Computed values

Li2Ta2SeS3 (P3m1, no. 156) was studied in r2SCAN meta-GGA, where its electron effective mass equals 0.50 electron masses.
orthorhombic Cu3AsS4 (biaxially strained by +0.5% in the (100) plane) was studied in MACE-MPA-0 (machine-learned potential), where its energy relative to the unstrained cell equals 0.324 meV/atom and its mean in-plane stress, positive in tension equals 0.561 GPa.
Within r2SCAN meta-GGA, MgHg4Se5 (I-4, no. 82) is found to have a formation energy of -0.5 eV per atom.
Cd2ZnSe2Te (Imm2, no. 44) was studied in HSE06 hybrid DFT, where its highest zone-centre vibration of the computed cell equals 197.0 cm⁻¹.
CuAlW2O8 (C2/c) was studied in DFT (PBEsol) (remark: doubtful), where its mean electronic relative permittivity equals 8.696 and its long-wavelength refractive index (mean over directions) equals 2.949.
InFeF6 (P-1) was studied in MS1, where its computed band gap equals 2.6 eV.
MgLa2FeSe6 (R-3, no. 148) was studied in DFT-LDA, where its magnetic moment equals 0.0 μB per atom.
Within LDA (VWN), RbBiSe2 (R-3m, no. 166) (fixed RbBiS2 cell) is found to have a computed smallest direct gap of 1.379 eV.
Within HSE12s, Nb2Ni (P6_3/mmc, no. 194) is found to have a lowest optical phonon at the zone centre (negative if imaginary) of 85.44 cm⁻¹.
IGZO (R3m, no. 160) (biaxially strained by -1% in the (0001) plane) was studied in DFT (PBEsol), where its energy relative to the unstrained cell equals 2.447 meV/atom and its mean in-plane stress, positive in tension equals -2.896 GPa.
Na3ScCl6 (R-3) was studied in DFT (PBEsol), where its mean electronic relative permittivity equals 2.853, its long-wavelength refractive index (mean over directions) equals 1.689 and its birefringence (extraordinary less ordinary index) equals 0.048.
Within DFT-LDA, Cu2CdSnS2Te2 (Fmm2, no. 42) is found to have a density of states within about 0.2 eV of the Fermi level of 0.096 states/eV per atom.